Simulation summary

| Formula | Symmetry | Case | Method | Remark | Result |
|---|---|---|---|---|---|
| gas-phase EI fragmentation ZrFCl₃ + e⁻ → [ZrFCl₂]⁺ + Cl + 2e⁻ | - | - | B2GP-PLYP-D3(BJ)//ωB97X-D3(BJ) | not checked against measurements | thermochemical onset at 0 K 12.86 eV |
| wurtzite ZnO | P63mc | Ni on Zn's site, charge +1, spin 3/2, about C3v symmetry, nucleus: Ni with 4 O at 1.86 to 1.87 Å, part of the defect and with the most spin | HSE | - | local spin population from Voronoi analysis 2.116 electrons; s-projected spin magnetization within the atom's PAW sphere -0.004 electrons; Np↑ − Np↓ in the atom's PAW sphere 0.036 electrons; atomic d spin population ρd (PAW sphere) 2.020 electrons |
| Pca2₁ Hf₀.₅Zr₀.₅O₂ with 3.12% Sr on cation sites, compensated by vacancies on 1.56% of O sites | - | (001) growth plane, 0% biaxial strain, disorder represented by a single quasi-random Zr₁₆Hf₁₅SrO₆₃ supercell | GGA-PBEsol | not checked against measurements | mean static k value at fixed strain 24.4; ε⊥ (static, normal to the film plane, fixed strain) 25.6; mean high-frequency relative permittivity 5.27; ε11^S (static, a = long axis) 21.5; εb at fixed strain (static) 26.2; low-frequency dielectric constant along [001], the polar axis, at constant strain 25.6 |
| sinoite (Si₂N₂O) | - | point defect Fe_Si, charge -1, spin 5/2, about C1 symmetry, nucleus: Si with 1 O at 1.58 Å and 3 N at 1.73 to 1.74 Å, 3.18 Å from the atom with the most spin | HSE | the isotropic part lacks core polarization | smallest-magnitude principal value of the ²⁹Si hyperfine tensor -4.20 MHz; intermediate-magnitude principal value of the ²⁹Si hyperfine tensor -4.28 MHz; ²⁹Si principal hyperfine coupling constant of largest magnitude -6.54 MHz |
| TiSi2 | Fddd | Sn migration by the vacancy mechanism, on Si's site, paired with a vacancy of Si, axes a < b < c | r²SCAN | this method missed its lab check | activation energy of diffusion at a fixed vacancy concentration 0.44 eV |
| Si/Mo(321) adlayer system with atomic Si | - | 1.11 nm² of surface per periodic cell | RPBE//rev-vdW-DF2 | - | ΔEf per adsorbate at 0.9 nm^-2 vs. SiH₄(g) and H₂(g), mean -1.51 eV; ΔEf per adsorbate at 2.7 nm^-2 vs. SiH₄(g) and H₂(g), mean -1.50 eV; ΔEf per adsorbate at 5.4 nm^-2 vs. SiH₄(g) and H₂(g), mean -1.47 eV; ΔEf per adsorbate at 6.3 nm^-2 vs. SiH₄(g) and H₂(g), mean -1.32 eV; ΔEf per adsorbate at 8.1 nm^-2 vs. SiH₄(g) and H₂(g), mean -1.15 eV; ΔEf per adsorbate at 10.8 nm^-2 vs. SiH₄(g) and H₂(g), mean -0.98 eV |
| gaseous Al(GeH3)Cl2 | - | name: dichloro(germyl)aluminium | ωB97M-V without VV10//ωB97X-D3(BJ) | not checked against measurements | isotropic static electronic polarizability 13.2 Å^3 |
| orthorhombic CoP | - | - | optB88-vdW//rev-vdW-DF2 | not checked against measurements | enthalpy of formation at 298 K from solid Co and black phosphorus (harmonic approximation) -0.545 eV per atom |